[r²SCAN] monoclinic AuLiO2 in C2/m: E_f = -0.90 eV per atom